First-principles data

amorphous Al2O3 film surface with an areal OH density of 7.2/nm², reaction O-H* + RuCpEt(CO)2 → O-RuEt(CO)2* + CpH (RuCpEt(CO)2 = dicarbonyl(cyclopentadienyl)(ethyl)ruthenium), lateral cell area: 1.11 nm²
functional: ωB97M-V//r²SCAN+rVV10
remark: r2SCAN+rVV10 missed its lab check on barriers; a higher saddle may lie on the way; includes a surface proton's move; one patch of a glass that a learned potential made; the slab has a lower form
activation energy Ea referenced to the adsorbed state: 1.64 eV

amorphous SiO2 with 4.1 OH per nm², etch step (*O)SiF3 + HF(g) + HF(g) → *OH + HF(g) + SiF4(g) (HF breaking the last Si-O back bond, with a second HF as the proton's relay; once the site has reacted with 2 HF), at a site where one Si atom starts bonded to F at 1.57, F at 1.57, F at 1.57, O at 1.59 Å, 1.45 nm² cell
functional: RPBE//r²SCAN+rVV10
remark: r2SCAN+rVV10 missed its lab check on barriers; a higher saddle may lie on the way; a lower path may exist; one patch of a glass that a learned potential made; one site of one small amorphous model; the surface is metastable, as it has a lower form
activation energy Ea, referenced to the adsorbed state: 1.67 eV
transition-state energy relative to the separated reactants: 0.88 eV
reverse barrier from the adsorbed products: 0.99 eV
overall activation energy with desorption included, taken as the largest climb from any state to a later one: 1.67 eV

amorphous Si3N4 with 4.3 NH2 and 4.3 NH per nm², etch step (*N)3SiF + HF(g) → (*N)2SiF2 + *NH (HF breaking the Si-N back bond), at the Si that starts bonded to F at 1.61, N at 1.74, N at 1.74 and N at 1.75 Å, whose 1.75 Å bond breaks, 1.16 nm² cell
functional: rev-vdW-DF2//r²SCAN+rVV10
remark: r2SCAN+rVV10 missed its lab check on barriers; its edge-sharing tetrahedra may be unusually reactive; one patch of a glass that a learned potential made; one site of one small amorphous model; the surface is metastable, as it has a lower form
forward barrier from the adsorbed state: 1.74 eV
transition-state energy relative to the separated reactants: 1.11 eV
Ea,rev: 0.55 eV

Si(100)-(2×1):Cl with one Cl on each dimer atom, etch step (*Ge)(*Si)SiCl2 + HCl(g) → (*Si)SiCl3 + *GeH (HCl breaking the Si-Ge back bond; once the site has reacted with 1 Cl2; Ge in place of one of the site's Si neighbours), lateral cell area of 1.18 nm²
functional: r²SCAN+rVV10
remark: this method missed its lab check on barriers; includes the strain of a crowded layer
activation energy Ea, referenced to the adsorbed state: 1.39 eV
transition-state energy relative to the separated reactants: 1.28 eV
reverse reaction barrier: 2.22 eV
effective barrier, defined as the largest rise from any state to a later state: 1.39 eV